rev-vdW-DF2 predicts that BHBr* dissociation to BBr* + H* at the (110) surface of tungsten has a length of the breaking B-H bond in the transition state of 1.70 Å, a ν‡ (magnitude of the imaginary frequency, fixed slab) of 612 cm⁻¹, a net atomic Bader charges summed over the adsorbate in the transition state of -0.87 e and a ZPE correction to the forward barrier of -0.08 eV. rev-vdW-DF2 gives the reaction BH* → B* + H* on Mo(111) a length of the breaking B-H bond in the transition state of 1.86 Å, a ν‡ (magnitude of the imaginary frequency, fixed slab) of 635 cm⁻¹, a net atomic Bader charges summed over the adsorbate in the transition state of -0.97 e and a ZPE correction to the forward barrier of -0.06 eV. rev-vdW-DF2 predicts that BHCl2* dissociation to BCl2* + H* at the (0001) surface of ruthenium has a length of the breaking B-H bond in the transition state of 2.01 Å, a ν‡ (magnitude of the imaginary frequency, fixed slab) of 355 cm⁻¹, a net atomic Bader charges summed over the adsorbate in the transition state of -0.41 e and a ZPE correction to the forward barrier of -0.09 eV. rev-vdW-DF2 gives the reaction BHN(C(CH3)(NCH(CH3)2))(CH(CH3)2)* → BN(C(CH3)(NCH(CH3)2))(CH(CH3)2)* + H* on Co(0001) a length of the breaking B-H bond in the transition state of 1.94 Å, a ν‡ (magnitude of the imaginary frequency, fixed slab) of 632 cm⁻¹, a net atomic Bader charges summed over the adsorbate in the transition state of -0.52 e and a ZPE correction to the forward barrier of -0.11 eV. rev-vdW-DF2 predicts that BHCl2* dissociation to BCl2* + H* at the (111) surface of nickel has a length of the breaking B-H bond in the transition state of 1.75 Å, a ν‡ (magnitude of the imaginary frequency, fixed slab) of 633 cm⁻¹, a net atomic Bader charges summed over the adsorbate in the transition state of -0.30 e and a ZPE correction to the forward barrier of -0.10 eV.